First-principles data

Within r²SCAN, monoclinic Ga2PAs (space group Cm) is found to have a lattice constant a of 14.58 Å, a lattice constant b of 3.918 Å, a lattice constant c of 6.781 Å and a β of the conventional cell of 117.7 °. Within r²SCAN, substitutional Sr on the Ba site in orthorhombic Ba2MgPd4In3 (space group C222) (1 in 6) is found to have a lattice constant a of 6.720 Å, a lattice constant b of 6.754 Å, a lattice constant c of 10.72 Å, a mean distance from the doped site to its 18 nearest neighbours of 3.631 Å and a change in volume per atom of -0.896 %.